Calculated properties

Formula  Space group  Case  Method  Remark  Result
Zn$_5$MgS$_4$Se$_2$  Cm, monoclinic  neutral selenium-on-zinc antisite defect (site 5 of 5), 24-atom host supercell, chemical potentials taken from the elemental phases  PET-OMAD-S (machine-learned potential)  -  defect formation energy 3.59 eV
InSiS$_3$  P$\bar{3}$1m, trigonal  freestanding sheet, number of layers: 1  r2SCAN+D3(BJ)  -  ionization potential 6.59 eV
(110) Ni$_4$Co surface  I4/m, tetragonal  3.9 Å thick layer  r2SCAN+SOC  -  density of states within about 0.2 eV of the Fermi level 0.930 states/eV per atom; largest spin moment on one atom 2.042 μB; largest orbital moment on one atom, in size 0.067 μB
Ga$_2$In$_3$PAs$_4$  Cm, monoclinic  -  HSE06  -  lattice constant a 13.81 Å; lattice constant b 4.166 Å; lattice constant c 10.21 Å; density 5.285 g/cm³; mean distance to the nearest neighbour 2.482 Å; β of the conventional cell 119.4 °
CaCuPtO4  Imma  Sb substituting for Cu, 1 in 4  PBEsol0  -  calculated widest gap near the Fermi level 1.046 eV; calculated gap between filled and empty levels 0.000 eV; net spin moment of the cell 2 μB; largest spin moment on one atom 0.692 μB
BaAuNiSn2  P4/nmm  (100) surface, 7.0 Å film  SCAN+rVV10  doubtful: it includes the strain energy of another functional's geometry  surface energy 0.89 J/m²
AlCrHfC  P$\bar{6}$m2, hexagonal  substitutional lead on the aluminum site (next to 6 Al and 6 Cr), 1 out of 8  r²SCAN  -  density of states within about 0.4 eV of the Fermi level 0.347 states/eV per atom; spin polarisation near the Fermi level 15.73 %; net spin moment of the cell 15.4 μB; largest spin moment on one atom 2.040 μB
(010) V$_2$TiC$_2$ surface  Immm, orthorhombic  4.0 Å thick layer  HSE06  -  calculated band gap 0.00 eV
(10$\bar{1}$0) In$_3$Cu$_2$RhMg$_3$ surface  P$\bar{6}$2m, hexagonal  6.6 Å thick layer  BLYP  doubtful: it includes the strain energy of another functional's geometry  surface energy 0.57 J/m²
ikunolite (Bi$_4$S$_3$)  -  neutral bismuth self-interstitial, 28-atom supercell  r2SCAN+D3(BJ)  -  largest shift of a host atom 3.420 Å
(110) Ga$_5$VTi$_4$ surface  P4/mmm, tetragonal  5.8 Å thick layer  r²SCAN  doubtful  density of states within about 0.2 eV of the Fermi level 0.527 states/eV per atom; spin polarisation near the Fermi level -15.83 %; largest spin moment on one atom 2.191 μB
InPd$_2$Mg  P4/mmm, tetragonal  -  r²SCAN  -  volume 16.6 Å³ per atom